DFT results

rev-vdW-DF2 gives distorted cubic TaN(100), bare, with adsorbed MoOCl₄ (molecular adsorbate, areal density 0.65 nm⁻²) (remark: partly dissociated, with a bond stretched by over 18%; the thin slab distorts; the surface is metastable, as it has a lower form; at best metastable, as a reacted form is lower in r2SCAN+rVV10) a min. d(O–Ta), adsorbate O to surface Ta of 1.87 Å.